Computed values

Task: estimate the DFT-PBEsol result for Rh3Sn (I4/mmm, #139).
Answer: mean density of states in a window of roughly ±0.2 eV centred on E_F 1.297 states/eV per atom and Fermi velocity averaged over the Fermi surface 2.046 10⁵ m/s

Task: estimate the hybrid DFT (HSE06) result for α-Ti (P63/mmc) (-0.5% uniaxial strain along [11-20]).
Answer: mean density of states in a window of roughly ±0.2 eV centred on E_F 0.564 states/eV per atom, Fermi velocity averaged over the Fermi surface 4.202 10⁵ m/s, E(ε) − E(0) 0.185 meV atom⁻¹ and σ (uniaxial, tension positive) -0.750 GPa

Task: estimate the SCAN result for YLaSi2 (Amm2, #38).
Answer: mean density of states in a window of roughly ±0.2 eV centred on E_F 0.663 states/eV per atom and Fermi velocity averaged over the Fermi surface 3.244 10⁵ m/s

Q: What does HSE12s give for MoPt (Pmma)?
A: The mean density of states in a window of roughly ±0.2 eV centred on E_F is 0.391 states/eV per atom and the Fermi velocity averaged over the Fermi surface is 5.989 10⁵ m/s.

Q: What does DFT (r2SCAN) give for Co4HfNbSi4 (Cmmm, #65) (uniaxial strain ∥ [100]: +2.4%)?
A: The mean density of states in a window of roughly ±0.2 eV centred on E_F is 0.450 states/eV per atom, the E(ε) − E(0) is 7.589 meV atom⁻¹ and the σ (uniaxial, tension positive) is 7.602 GPa.

Q: What does hybrid DFT (HSE06) give for MgIrGa (I4mm) (+1% biaxial strain in the (001) plane)?
A: The mean density of states in a window of roughly ±0.2 eV centred on E_F is 0.263 states/eV per atom, the Fermi velocity averaged over the Fermi surface is 3.268 10⁵ m/s, the E(ε) − E(0) is 2.360 meV atom⁻¹ and the average in-plane stress (tensile positive) is 2.376 GPa.

Task: estimate the hybrid DFT (HSE06) result for YCu4Zn2 (I4/mmm, #139) ((001) biaxial strain, ε = +0.75%).
Answer: mean density of states in a window of roughly ±0.2 eV centred on E_F 0.398 states/eV per atom, E(ε) − E(0) 1.173 meV atom⁻¹ and average in-plane stress (tensile positive) 1.491 GPa

Task: estimate the hybrid DFT (HSE06) result for AgPbF6 (P-1).
Answer: mean density of states in a window of roughly ±0.2 eV centred on E_F 0.304 states/eV per atom

Task: estimate the DFT (r2SCAN) result for CoZn2 (P-3m1, #164).
Answer: mean density of states in a window of roughly ±0.2 eV centred on E_F 0.522 states/eV per atom, Fermi velocity averaged over the Fermi surface 4.112 10⁵ m/s, spin polarisation in the vicinity of the Fermi level -48.37 % and maximum site-projected spin moment 1.679 μ_B

Q: What does hybrid DFT (HSE06) give for Sr2PtCo3 (R-3m, #166)?
A: The mean density of states in a window of roughly ±0.2 eV centred on E_F is 0.370 states/eV per atom, the spin polarisation in the vicinity of the Fermi level is -48.13 % and the maximum site-projected spin moment is 1.965 μ_B.

Q: What does DFT (r2SCAN) give for CaHfCu4Al2 (P-6m2, #187)?
A: The mean density of states in a window of roughly ±0.2 eV centred on E_F is 0.433 states/eV per atom.

Task: estimate the PBEsol+SOC result for MgIrCu2 (P4/mmm).
Answer: mean density of states in a window of roughly ±0.2 eV centred on E_F 0.531 states/eV per atom and Fermi velocity averaged over the Fermi surface 4.864 10⁵ m/s

Q: What does r2SCAN+rVV10+SOC give for BaMgCu (P4/nmm, #129)?
A: The mean density of states in a window of roughly ±0.2 eV centred on E_F is 0.730 states/eV per atom.

Q: What does DFT (LDA) give for WCu2Ag (P4/mmm, #123)?
A: The mean density of states in a window of roughly ±0.2 eV centred on E_F is 0.565 states/eV per atom and the Fermi velocity averaged over the Fermi surface is 4.781 10⁵ m/s.

Task: estimate the DFT-PBEsol result for Rh5Zn (P4/mmm, #123) (under biaxial strain of +2.4% in the (001) plane, other dimensions fixed).
Answer: mean density of states in a window of roughly ±0.2 eV centred on E_F 1.343 states/eV per atom, E(ε) − E(0) 26.57 meV atom⁻¹ and average in-plane stress (tensile positive) 12.14 GPa

Task: estimate the hybrid DFT (HSE06) result for Zr3AuN (Pm-3m).
Answer: mean density of states in a window of roughly ±0.2 eV centred on E_F 0.409 states/eV per atom

Q: What does PBEsol+SOC give for HfRu2Ti (P4/mmm, #123)?
A: The mean density of states in a window of roughly ±0.2 eV centred on E_F is 0.250 states/eV per atom.

Q: What does WC give for CaAuGaAl2 (I4mm)?
A: The mean density of states in a window of roughly ±0.2 eV centred on E_F is 0.338 states/eV per atom.

Q: What does WC give for Y3Ir2Zn (P4/mmm) (on the lattice of Y3Ir2Au) (remark: doubtful)?
A: The mean density of states in a window of roughly ±0.2 eV centred on E_F is 0.526 states/eV per atom.

Q: What does DFT (r2SCAN) give for NbW3 (Immm, #71)?
A: The mean density of states in a window of roughly ±0.2 eV centred on E_F is 0.374 states/eV per atom and the Fermi velocity averaged over the Fermi surface is 8.008 10⁵ m/s.

Q: What does DFT (LDA) give for La2PdCu3 (Pmm2, #25)?
A: The mean density of states in a window of roughly ±0.2 eV centred on E_F is 0.674 states/eV per atom.

Q: What does optB86b-vdW give for BaAu2ZnGa (I-4m2, #119)?
A: The mean density of states in a window of roughly ±0.2 eV centred on E_F is 0.502 states/eV per atom.

Q: What does r2SCAN+SOC give for SrMg2Zn2Ga2 (R-3m, #166)?
A: The mean density of states in a window of roughly ±0.2 eV centred on E_F is 0.248 states/eV per atom.

Q: What does WC give for ZrWTi2Si4 (Pm, #6)?
A: The mean density of states in a window of roughly ±0.2 eV centred on E_F is 0.574 states/eV per atom.

Task: estimate the PBEsol+SOC result for cubic BaNbO3.
Answer: mean density of states in a window of roughly ±0.2 eV centred on E_F 0.247 states/eV per atom

Task: estimate the MS-PBEl result for LaHf2Ga2 (I4/mmm).
Answer: mean density of states in a window of roughly ±0.2 eV centred on E_F 1.115 states/eV per atom

Task: estimate the WC result for ScCu4Au (F-43m, #216) (lattice parameters set to ScNi4Au values).
Answer: mean density of states in a window of roughly ±0.2 eV centred on E_F 0.563 states/eV per atom

Q: What does DFT-PBEsol give for Ti2Sn (I4/mmm, #139) (sheared by +2.4% between the [001] and [100] axes)?
A: The mean density of states in a window of roughly ±0.2 eV centred on E_F is 1.065 states/eV per atom, the Fermi velocity averaged over the Fermi surface is 1.903 10⁵ m/s, the E(ε) − E(0) is 3.085 meV atom⁻¹ and the σ_shear is 2.315 GPa.

Q: What does hybrid DFT (HSE06) give for BaPdCuGa (R3m, #160) ((0001) biaxial strain, ε = -3%)?
A: The mean density of states in a window of roughly ±0.2 eV centred on E_F is 0.579 states/eV per atom, the Fermi velocity averaged over the Fermi surface is 5.588 10⁵ m/s and the average in-plane stress (tensile positive) is -4.478 GPa.

Q: What does SCAN give for TaNbAsN (Pmm2, #25)?
A: The mean density of states in a window of roughly ±0.2 eV centred on E_F is 0.107 states/eV per atom.

Q: What does DFT-PBEsol give for NbMo3Ru4 (P-6m2, #187)?
A: The mean density of states in a window of roughly ±0.2 eV centred on E_F is 0.964 states/eV per atom.

Task: estimate the DFT (r2SCAN) result for TiNb2Mn3 (P4/mmm, #123) (+1% axial strain along [100] at fixed cross-section).
Answer: mean density of states in a window of roughly ±0.2 eV centred on E_F 0.523 states/eV per atom, spin polarisation in the vicinity of the Fermi level -47.89 %, maximum site-projected spin moment 0.590 μ_B, E(ε) − E(0) 1.608 meV atom⁻¹ and σ (uniaxial, tension positive) 3.780 GPa